Simulation summary

crystal; space group; system; functional; remark; result
Mn diffusion along the Σ5 (310)[001] symmetric tilt grain boundary in fcc Cu; -; -; RPBE; the same calculation in r2SCAN missed its lab check; "energy penalty for substitutional occupancy by Mn relative to its most stable state there 0.00 eV; E(Mn_Cu + V_Cu pair) − E(most stable Mn state there) 0.59 eV; ΔE of the Mn interstitial or interstitialcy vs. the most stable Mn configuration there 0.26 eV"
intermediate in the aqueous cleavage of the Ge-O bond of Ge(OH)3-OSiH3 (a cluster model of SiGe's oxide) by F⁻; -; "2 further explicit waters, etchant at 1 mol/L, associative path; at this point: adduct"; ωB97M-V/SMD//B3LYP-D4; -; "Ge-O Wiberg bond order (bond to the leaving group) 0.56; charge of the central Ge in Knizia's intrinsic atomic orbital scheme 1.75 e; charge of the departing O atom in the intrinsic atomic orbital basis -0.99 e; Wiberg bond index of the newly formed Ge–F bond 0.46"
β-Si₃N₄(0001) surface terminated with 6.0 NH₂ and 6.0 NH per nm²; -; "band of the Si-N stretch of NH2 bonded to Si (mixed with the motion of the slab's own bonds; 5 modes per cell) at the reacting site before the step Mo(CO)6 → Mo(CO)5* + CO, simulation cell of 1.5 nm²"; rev-vdW-DF2; -; average interatomic distance in the bonds that stretch 1.741 Å
InP; F-43m, cubic; O_P at the In core of the 30° Shockley partial dislocation, Burgers vector 1/6⟨112⟩, line along ⟨110⟩, glide plane (111), core structure: glide set, with its core atoms paired along the line, one defect per 16.7 Å of line; dielectric-dependent r2SCAN hybrid on r2SCAN geometries; "the same calculation in r2SCAN missed its lab check in Si; includes the potential of a charged line, which depends on the cell"; segregation energy to the dislocation for charge state +1, sign chosen so that positive means attraction 0.80 eV
sigma-5 (310)[001] symmetric tilt grain boundary in fcc Ir with O impurity; -; Γ = 1/0.94 atoms/nm²; DFT-PBEsol; only its sign in r2SCAN was checked against measurements; Rice-Wang change in cleavage work per impurity atom (negative when embrittling), impurity left in place on cleavage -2.76 eV
MgZnO₂ (Pmc21) with 6.25% of the Mg sites occupied by Ge (1.3×10²¹ cm⁻³); -; ordered alloy supercell, periodic charge-neutral doping, pristine r2SCAN lattice constants, SOC not included; HSE06 on r2SCAN geometries; "not checked against measurements; the valence band edge is ill-defined"; "doping-induced shift of the lowest VBM-derived level -0.087 eV; SW of the lowest VBM sublevel 66 %; E_v(doped) − E_v(undoped) for the second-lowest sublevel of the split edge 0.225 eV; spectral weight w of the second-lowest-lying state split from the VB edge 22 %"
bare Mo(110); -; band of the symmetric Mo-Si stretch of SiH bonded to three Mo (one mode per cell) at the reacting site after the step SiH4 → SiH3* + H*, 1.1 nm² cell; DFT-PBEsol; "not checked against measurements; the product may have lower forms"; per-cell infrared absorption intensity for light polarized normal to the surface 2.7 km/mol
rutile-phase TiO₂ containing 1 Be and 2 Sb in place of Ti atoms per 16 formula units; -; lowest in energy of the configurations sampled, zero-stress P1 structure, undistorted rutile axes a ≤ b, monodomain at 0 K with strain held fixed; DFT (LDA); "the same calculation in r2SCAN+rVV10 missed its lab check; the rutile cell is partly reconstructed; the rutile cell can't hold a distortion that may lower it; the cell is polar, so this may be a frozen ferroelectric's response; undoped rutile TiO2 comes out much too soft"; "mean static relative permittivity 99.6; a-axis static dielectric constant 81.6; static permittivity ε_b 82.9; c-axis static κ 134"
Me-amd adsorbed on Ru(10-15) precovered with 23.6 B per nm²; -; 1.69 nm² cell, Me-amd: N,N'-dimethylacetamidinate; r2SCAN+rVV10//rev-vdW-DF2; "the same calculation in rev-vdW-DF2 missed its lab check on clean surfaces; the search may have missed a lower arrangement of the layer; the clean surface's cell may differ in width"; change in adsorbate binding energy from the clean surface (positive = weakened, negative = strengthened) -0.48 eV
amorphous SiO₂ with 4.1 OH/nm²; -; "band of the O-C stretch of CH3 bonded to O (the 2nd highest in wavenumber of 3 such; one mode per cell) at the reacting site before the step O-H* + O-Hf(OMe)3* → (O)2Hf(OMe)2* + MeOH (earlier: Hf(OMe)4 monomer binds at O-H and loses OMe as MeOH), simulation cell of 1.5 nm²"; r2SCAN+rVV10; one small patch, and a learned potential made the glass; "average interatomic distance in the bonds that stretch 1.404 Å; longitudinal interatomic force constant (Cartesian IFC) of the bond 22.5 eV/Å²"
SnSSe/SnS₂ heterobilayer (top/bottom) in AbC/AcB stacking, upper layer S-Sn-Se bottom to top; -; stacking order: bottom → top, anions: uppercase, in-plane lattices: strained to match; rev-vdW-DF2; not checked against measurements; "electrostatic potential difference (vacuum above minus vacuum below) 355.1 mV; interlayer shear mode (SM) frequency for rigid layers 19.4 1/cm; layer-breathing mode (LBM) frequency for rigid layers 30.5 1/cm"
vapor-phase conversion of BHBr₂ and AlH₃ into BH₂Br and AlH₂Br by exchange of ligands; -; -; PBE0-D3(BJ)//ωB97X-D3(BJ); not checked against measurements; Δ_rH(298 K) -82.2 kJ mol⁻¹
rutile SnO2; P42/mnm; Sb on Sn's site next to a vacancy of Sn, charge -2, spin 1/2, about C1 symmetry, nucleus: Sb with 6 O at 1.88 to 2.07 Å, part of the defect, 5.11 Å from the atom with the most spin; DD-PBE0 on HSE06 geometries; "not fully relaxed; the isotropic part lacks core polarization"; "¹²¹Sb isotropic hyperfine parameter a -0.84 MHz; anisotropic ¹²¹Sb hyperfine constant b (A∥ = a + 2b) 0.15 MHz"
reaction Rh(acac)(cod)* → Rh(acac)* + cod* on Rh(111) precovered with 4.5 C2H5 per nm²; -; 1.57 nm² cell, acac: acetylacetonate, cod: 1,5-cyclooctadiene; RPBE//rev-vdW-DF2; "the clean surface's value is doubtful; it binds differently on the clean surface"; TS energy shift, covered minus clean surface, gas-referenced 2.20 eV
alpha-Al₂O₃; -; Rhᵢ, charge 0, spin 1/2, about C1 symmetry, nucleus: O with 3 Al at 1.82 to 1.93 Å and 1 Rh at 2.03 Å, 2.03 Å from the atom with the most spin; r2SCAN on HSE06 geometries; in a test radical the isotropic part was over 25% off the all-electron value; "isotropic ¹⁷O hyperfine constant A_iso -33.6 MHz; axial component of the ¹⁷O hyperfine tensor, (A∥ − A_iso)/2 -11.0 MHz"
AlN(0001) slab with three F adatoms per four first-layer Al atoms; -; "surface Al atom (bonded to 3 N and F; 1.8 Å below the adsorbate-free surface's top heavy atom; one of 2 alike) beside intact adsorbed MeOH, surface coverage 1.00 nm⁻²"; HSE06 ΔSCF on r2SCAN+rVV10 geometries; "its lab check passed, but had no case like this; the slab has an unscreened polarization field; the slab's own field lowers the top's lines by roughly 0.55 eV against the substrate's; its calibration, in a metal, may not carry over; a bond of the surface opens"; Al 2p3/2 binding energy (referenced to the vacuum level of the adsorbate-free surface, calibrated to one measured line) 81.10 eV
WC; P-6m2, hexagonal; cadmium impurity atoms dissolved, element-rich limits at μ_i = μ_i(pure element) or where a vacancy formation energy reaches zero, other compounds neglected; RPBE on r2SCAN geometries; not checked against measurements; "equilibrium E_a for interstitial diffusion from the ground-state site, W-rich 9.69 eV; equilibrium E_a for interstitial diffusion from the ground-state site, C-rich 10.09 eV"
product complex for the gas-phase ligand-exchange reaction WH₃(O)Cl + AlH₃ → WH₄(O) + AlH₂Cl; -; in the singlet electronic state; r2SCAN-D4//ωB97X-D3(BJ); not checked against measurements; enthalpy change from the free reactants at 298 K -160.1 kJ mol⁻¹
amorphous ZrO₂ on an amorphous Al₂O₃ substrate; -; "Al atom (bonded to 4 O at 1.76 to 1.82 Å; 2.7 Å from the defect's centre; 3.1 Å into the amorphous Al2O3 from the interface) at an O vacancy (charge +2; 4.2 Å into the amorphous Al2O3 from the interface) in a stack"; PBEsol ΔSCF on HSE06 geometries; "atoms' shifts narrowly missed their lab check; one small model of the interface; includes a wider rearrangement of the stack; the frozen core made Al's shifts 12% off in test molecules"; "aluminum 2p binding energy minus its average over the interior of the amorphous Al₂O₃ lacking the defect 0.23 eV; initial-state component of the Al 2p binding-energy shift, referenced to the average peak position inside the pristine a-Al₂O₃ 0.31 eV; total minus initial-state Al 2p BE shift, both measured from the mean line inside the amorphous Al₂O₃ with the defect absent -0.08 eV"
polar Pca2₁ Hf₀.₅Zr₀.₅O₂ with cation-site fractions of 12.5% Sc and 6.25% W; -; cell relaxed to zero stress, single Hf₁₃Zr₁₃Sc₄W₂O₆₄ SQS, all units switched together via the tetragonal structure; HSE06 on r2SCAN+rVV10 geometries; "not checked against measurements; the tetragonal structure is distorted"; transition-state energy for polarization switching, relative to the initial polar state 32.5 meV per formula unit
wurtzite BeO doped with 8.33% Mg on the cation sites; -; zero stress, one Be₄₄Mg₄O₄₈ SQS supercell, best unconstrained minimum-energy path found for switching 48 f.u.; HSE06 on r2SCAN+rVV10 geometries; -; computed energy gap (at the transition state) 8.37 eV
amorphous indium-gallium oxide (1:5 In:Ga); -; "Ga atom (bonded to 4 O; 3.39 Å from the defect) at an O vacancy holding one H (charge +1; as H on metal; the missing O was bonded to 1 In and 2 Ga; nearest metals Ga at 2.0 Å, In at 2.1 Å, Ga at 3.0 Å, Ga at 3.1 Å and Ga at 3.6 Å)"; DFT (r2SCAN); "such values missed their lab check; a learned potential made the glass"; "⁷¹Ga quadrupole coupling constant (C_Q) 22.3 MHz; EFG asymmetry parameter η 0.79"
In-Ga-Zn oxide (amorphous, 5:1:6 metal atomic ratio); -; "O atom (bonded to 2 In and 2 Zn; 3.46 Å from the defect) at an O vacancy holding one H (charge +1; as H on metal; the missing O was bonded to 1 In and 2 Zn; nearest metals Zn at 1.9 Å, Zn at 2.0 Å, In at 2.3 Å, Zn at 2.8 Å and Zn at 3.1 Å)"; DFT (r2SCAN); "such values missed their lab check; a learned potential made the glass; includes a lasting rearrangement of the glass"; "NQCC C_Q for ¹⁷O -3.80 MHz; EFG asymmetry parameter η 0.71"
melt-quenched amorphous InGaZnO₄ (quench rate 3 K/ps); -; "In atom (neighbours O at 2.09, 2.11, 2.13, 2.18 and 2.23 Å; nearest metal Zn at 2.97 Å; 2.16 Å from the defect) at an O vacancy with one H 2.5 Å away (charge 0; as H on metal; the missing O was bonded to 3 In; the metals nearest to the vacant site are In at 2.1 Å, In at 2.1 Å, In at 2.2 Å, Zn at 2.9 Å and Ga at 3.5 Å)"; LAK on r2SCAN geometries; "not checked against measurements; a learned potential made the glass; it may ionize in a larger cell; the isotropic part lacks core polarization; this form is never the stable one in HSE06"; "isotropic part of the ¹¹⁵In hyperfine tensor 840 MHz; ¹¹⁵In hyperfine coupling tensor principal component (smallest in magnitude) 804 MHz; second-strongest principal hyperfine coupling to the indium-115 nucleus 805 MHz; A_max(¹¹⁵In) (hyperfine principal value of largest magnitude) 910 MHz"